Simulation summary

B3LYP-D4/C-PCM run on fourth transition state in the aqueous cleavage of the Si-N bond of Si(OH)3-NH2 (a cluster model of silicon nitride) by OH⁻, 3 further explicit waters, etchant at 1 mol/L, associative path; at this point: Si-N breaks finished: r(Si–N_leaving) = 2.472 Å, magnitude of the imaginary wavenumber = 160 cm^-1
B3LYP-D4/C-PCM run on the first intermediate in the aqueous cleavage of the Si-N bond of Si(OH)3-NHSiH3 (a cluster model of silicon nitride) by water (helped by acetic acid), 3 further explicit waters, etchant at 1 mol/L, associative path; at this point: adduct finished: r(Si–N_leaving) = 1.971 Å
ωB97X-D3(BJ) run on gas-phase reaction SiCl3(CH2CH2CH3) + Si(NH2)(OSiH3)3 → Si(OSiH3)3(NHSiCl2(CH2CH2CH3)) + HCl, second reactant: a molecular model of an amino group on oxide; surface modeled: silicon oxynitride finished: r(Si–N) for the bond formed in the first product = 1.71 Å, MBO(Si–N) for the new bond in the first product = 1.18, reaction-centre Si charge in the first product by Hirshfeld partitioning = 0.41 e, H-Cl bond length in the second product (bond formed by the reaction) = 1.28 Å, BO_Mayer(H–Cl) of the new bond in product 2 = 0.99
B3LYP-D4/C-PCM run on sixth intermediate in the aqueous cleavage of the Si-N bond of Si(NH2)F2-NH2 (a cluster model of silicon nitride) by F⁻, 3 further explicit waters, etchant at 1 mol/L, associative path; at this point: adduct finished: r(Si–N_leaving) = 1.955 Å, Si–O bond distance (new bond) = 1.659 Å, angle between the newly formed bond and the leaving-group bond = 94 °